1. Sr₃CoIrO₆ (space group C2/c): r2SCAN+U sizes of spin moments (with spin-orbit coupling, Co) 2.60 μB, sizes of spin moments (with spin-orbit coupling, Ir) 0.40 μB, net spin moment (with spin-orbit coupling) 3.86 μB per formula unit
2. Zr₂Cu₄Zn₅ (space group Fmmm): r2SCAN meta-GGA colour CIELAB (L*) 83, colour CIELAB (a*) -1, colour CIELAB (b*) 9, colour CIELAB (C*) 9
3. TlYSn₂Br₈ (space group P2/m): r2SCAN+rVV10 nearest neighbours (Y–Br) 2.80 Å, nearest neighbours (Sn–Br) 2.88 Å, nearest neighbours (Tl–Br) 3.19 Å
4. Tl2FePuO8 (space group P-1): r2SCAN meta-GGA effective density of valence states at 300 K 2.6e+20 per cm³, distance to the next valence band of its spin 0.50 eV, distance to the valence top of the other spin 0.42 eV
5. Hf3BSe3 (space group P21/m): r2SCAN meta-GGA field gradient Vzz (B) -0.08 ×10²¹ V/m², field gradient's asymmetry (B) 0.20, quadrupole coupling size (B) 0.081 MHz, highest NQR line (B) 0.041 MHz
6. CaYAl₃O₇ (space group P2₁): r2SCAN meta-GGA electron mass (at 12° from c) 0.49 m_e, electron mass (along b) 0.50 m_e, electron mass (at 12° from the normal to the bc plane) 0.56 m_e
7. Ti6ON (space group P-31c): r2SCAN meta-GGA interband ε2 (0.5 eV) 42, interband ε2 (0.75 eV) 47, interband ε2 (1 eV) 33, interband ε2 (1.25 eV) 27, interband ε2 (1.5 eV) 30, interband ε2 (2 eV) 22
8. KCe₃Br₈ (space group C2/m): HSE06 hybrid DFT theoretical band gap 0.96 eV
9. CaSbCl₆ (space group C2/m): r2SCAN+rVV10 electron mass within layers 6.0 m_e, electron density of states mass 9.3 m_e, effective density of conduction states at 300 K 7.1e+20 per cm³, distance to the next conduction band of its spin 3.45 eV, hole mass 6.3 m_e, hole mass within layers 6.2 m_e
10. Ti₂PtP₂ (space group P6₃/mmc): r2SCAN meta-GGA electrons per atom (filled shells, Ti 3d) 3.0, band centre from the Fermi level (filled shells, Ti 3d) -2.35 eV, electrons per atom (filled shells, Pt 5d) 8.7, band centre from the Fermi level (filled shells, Pt 5d) -5.13 eV, electrons per atom (filled shells, P 3p) 3.9, band centre from the Fermi level (filled shells, P 3p) -4.68 eV
11. Li₄CaYb₂As₂P₂ (space group Immm): r2SCAN meta-GGA mean Bader charge (Li) 0.85 e, mean Bader charge (Ca) 1.40 e, mean Bader charge (Yb) 1.43 e, mean Bader charge (As) -2.21 e, mean Bader charge (P) -1.61 e
12. Ca₇Sn₃O₂ (space group Cmmm): r2SCAN meta-GGA reflectance (450 nm) 38 %, reflectance (550 nm) 38 %, reflectance (633 nm) 41 %, reflectance (650 nm) 41 %
13. C₁₅H₈F₂O (space group Pmn2₁): r2SCAN+rVV10 nearest neighbours (C–H) 1.08 Å, nearest neighbours (C–O) 1.22 Å, nearest neighbours (C–F) 1.35 Å, nearest neighbours (C–C) 1.37 Å
14. CaSeO4 (space group I41/a): r2SCAN meta-GGA shear modulus 43.2 GPa, Young's modulus 111 GPa, Poisson ratio 0.29, density 4.09 g/cm³, hydrostatic bulk modulus 87.1 GPa, universal anisotropy index 0.36 [lab value: density = 3.93 g/cm³ (tetragonal)]
15. KCdMnBr₅ (space group C2/c): r2SCAN+U+rVV10 theoretical band gap 3.21 eV
16. Sr₃InRhO₆ (space group R3̄c): r2SCAN meta-GGA bulk over shear modulus 1.87, longitudinal sound speed 5.75 km/s, transverse sound speed 3.21 km/s, mean sound speed 3.57 km/s, Debye temperature 442 K, minimum lattice thermal conductivity 1.2 W/(m K)
17. Nb₂Fe₃Ga (space group P6₃/mmc): r2SCAN meta-GGA mean Bader basin volume (Nb) 15.1 Å³, mean Bader basin volume (Fe) 13.0 Å³, mean Bader basin volume (Ga) 14.2 Å³
18. Tb₅DyN₆ (space group C2/m): r2SCAN meta-GGA formation energy -1.95 eV/atom
19. CeWO₄Br (space group Pc): r2SCAN+U nearest neighbours (W–O) 1.76 Å, nearest neighbours (Ce–O) 2.46 Å, nearest neighbours (Ce–Br) 3.11 Å
20. Sc₈MnAl₂ (space group Immm): r2SCAN meta-GGA density 3.25 g/cm³
21. Ti5Sn2As2 (space group Cmce): r2SCAN meta-GGA states at the Fermi level per eV per atom of its element (Ti 3d) 0.62, states at the Fermi level per eV per atom of its element (Sn 5s) 0.011, states at the Fermi level per eV per atom of its element (Sn 5p) 0.12, states at the Fermi level per eV per atom of its element (As 4s) 0.008, states at the Fermi level per eV per atom of its element (As 4p) 0.045
22. Ca₆Ni₂Cu (space group Immm): r2SCAN meta-GGA electrons per atom (filled shells, Ni 3d) 9.2, band centre from the Fermi level (filled shells, Ni 3d) -1.48 eV, electrons per atom (filled shells, Cu 3d) 9.9, band centre from the Fermi level (filled shells, Cu 3d) -2.54 eV
23. ordered Sr₀.₅Ca₀.₅Ag₂In (space group R3̄m): r2SCAN meta-GGA permittivity at 633 nm (ε1) -10, permittivity at 633 nm (ε2) 7.0
24. 1T-HfS₂: r2SCAN+rVV10 gap slope with pressure -144 meV/GPa, theoretical gap slope with log volume 4.27 eV, theoretical least direct gap slope with log volume 1.99 eV, hydrostatic bulk modulus 29.6 GPa [lab value: bulk modulus = 31.9 GPa]